Simulation summary

Task: estimate the hybrid DFT (HSE06) result for Pb2STe (space group P-1).
Answer: calculated VBM–CBM gap 1.1 eV

Q: What does SevenNet-l3i5 (machine-learned potential) give for Cd5SSeTe3 (space group R3m, no. 160) (R3m-type order, 14% pairs of dissimilar atoms)?
A: The cell volume per atom is 33 A^3/atom.

Q: What does PET-OMat-S (machine-learned potential) give for TaRh2 (space group Immm, no. 71)?
A: The cell volume per atom is 15 A^3/atom.

Task: estimate the DFT (r2SCAN) result for In3AlP2Sb2 (space group Amm2) (-2% uniaxial strain along [100]).
Answer: strain-induced change in total energy 3.070 meV per atom and uniaxial stress σ (positive in tension) -1.714 GPa

Task: estimate the DFT (PBEsol) result for Sc2TaFe (space group Imm2).
Answer: transverse acoustic velocity vT in polycrystalline form 2.864 km s⁻¹ and Debye temperature (elastic) 364.4 K

Task: estimate the DD-PBE0 result for Mg2ZnHgSe4 (space group Cm, no. 8) (uniaxial strain ε = +2% along [100]).
Answer: calculated VBM–CBM gap 1.9 eV

Q: What does DFT (PBEsol) give for Ba2Pt6Si (space group C2/m, no. 12)?
A: The cell volume per atom is 19 A^3/atom.

Q: What does hybrid DFT (HSE06) give for Cd5S2Se2Te (space group P1, no. 1)?
A: The directionally averaged hole effective mass (harmonic mean) is 0.332 m_0.

Task: estimate the DFT (r2SCAN) result for SnSi4C (space group Imm2) (-3.6% biaxial strain in the (001) plane, other dimensions held).
Answer: average nearest-neighbor distance 2.159 Å, shortest center-to-vertex distance in the Si coordination polyhedron 1.994 Å and first-shell Si bond distance (max.) 2.491 Å

Q: What does HISS give for Ta3Ti2W3 (space group Immm) (-0.8% uniaxial strain along [001])?
A: The cell volume per atom is 17 A^3/atom.

Q: What does r2SCAN+rVV10 give for Sc2Ge3S3Te3 (space group R3m, no. 160)?
A: The unit cell dimension a is 3.880 Å, the lattice constant c is 63.33 Å, the ρ is 4.748 g/cm^3 and the average nearest-neighbor distance is 2.649 Å.

Task: estimate the HSE06+D3(BJ) result for Cu2MoCl6 (space group R-3, no. 148).
Answer: largest on-site spin moment 1.782 Bohr magnetons

Q: What does PET-OMat-S (machine-learned potential) give for PdCoIn4 (space group P4/mmm, no. 123)?
A: The minimum optical phonon frequency ω_min at the Γ point (imaginary modes negative) is 37.23 cm-1.

Task: estimate the HISS result for Ti2CrRuN4 (space group P-6m2, no. 187).
Answer: DOS near EF (about ±0.2 eV) 0.339 states/eV per atom

Q: What does DFT (PBEsol) give for Zr2TaC2 (space group C2/c, no. 15)?
A: The minimum optical phonon frequency ω_min at the Γ point (imaginary modes negative) is 125.7 cm-1.

Task: estimate the rev-vdW-DF2 result for InGeS3 (space group C2/m, no. 12) (at a pressure of 0.5 GPa).
Answer: cell volume per atom 22 A^3/atom

Task: estimate the DFT (PBEsol) result for Ba2Ag4CuGe3 (space group P-4m2) (+1.5% biaxial strain in the (001) plane).
Answer: strain-induced change in total energy 2.711 meV per atom and mean in-plane stress (negative in compression) 1.325 GPa

Task: estimate the MACE-MPA-0 (machine-learned potential) result for Ag5Ni3 (space group P2/m, no. 10) (remark: without LO-TO splitting).
Answer: top zone-centre optical mode 225 cm-1

Q: What does PET-OMat-S (machine-learned potential) give for Pt3Fe2Co (space group Pmm2, no. 25)?
A: The incompressibility is 160 GPa.

Task: estimate the hybrid DFT (HSE06) result for La2AgAs2O (space group C2/m, no. 12) (uniaxial strain ε = +0.8% along [001]).
Answer: calculated direct band gap 0.506 eV, strain-induced change in total energy 0.382 meV per atom and uniaxial stress σ (positive in tension) 0.445 GPa

Q: What does DFT (PBEsol) give for FeRh2Ga (space group P4/mmm, no. 123)?
A: The incompressibility is 219 GPa.

Q: What does MACE-MPA-0 (machine-learned potential) give for Zn7Se6Te (space group R3m, no. 160) (remark: without LO-TO splitting)?
A: The top zone-centre optical mode is 226 cm-1.

Q: What does r2SCAN+D3(BJ) give for C4H9N (space group P21/c, no. 14) (shear strain of +4.5% between the [100] and [010] directions) (remark: doubtful: the cell may not be fully relaxed)?
A: The directionally averaged hole effective mass (harmonic mean) is 3.067 m_0.

Task: estimate the WC result for TiIrCoCu (space group F-43m) (on the lattice of TiIrCoAl).
Answer: calculated VBM–CBM gap 0.0 eV

Q: What does TASK give for CdGeO3 (space group R-3c, no. 167)?
A: The effective mass of electrons is 0.25 m_0.

Task: estimate the DFT (r2SCAN) result for Ti3MoPd2 (space group P-3m1, no. 164) (at a pressure of 16 GPa).
Answer: calculated VBM–CBM gap 0.0 eV

Task: estimate the DFT (PBEsol) result for W7Ni (space group Im-3m, no. 229) (remark: without LO-TO splitting).
Answer: top zone-centre optical mode 226 cm-1

Task: estimate the PBEsol+D3(BJ) result for C2H5NO2 (space group P21, no. 4) (at a pressure of 4 GPa) (remark: doubtful: it includes the strain energy of another functional's geometry).
Answer: H − H(P31) -2.71 meV per atom

Q: What does DFT (r2SCAN) give for WNi4Al3 (space group I4/mmm, no. 139) (uniaxial strain ε = -2% along [001])?
A: The average transverse strain is 0.779 %.

Task: estimate the PET-MAD-S 1.6 (machine-learned potential) result for ZnGeF6 (space group P-31c, no. 163).
Answer: Hill shear modulus 36.17 GPa, Hill Young's modulus EH 86.26 GPa, single-crystal elastic constant C11 80.43 GPa, single-crystal elastic constant C12 17.16 GPa, single-crystal elastic constant C13 29.27 GPa and single-crystal elastic constant C33 120.9 GPa

Task: estimate the GLLB-SC result for Hg2Mg2SSe3 (space group P3m1, no. 156).
Answer: calculated VBM–CBM gap 1.1 eV

Task: estimate the HSEsol result for α-MnSO4.
Answer: calculated VBM–CBM gap 4.8 eV